With r2SCAN, we obtain for Mg2Pd3Si (R-3m) a permittivity at 633 nm (ε1) of -12 and a permittivity at 633 nm (ε2) of 17.
Calculations on Mg5ZnO6 (C2/m) with r2SCAN yield a mean Bader basin volume (Mg) of 4.5 Å³, a mean Bader basin volume (Zn) of 8.6 Å³ and a mean Bader basin volume (O) of 13.6 Å³.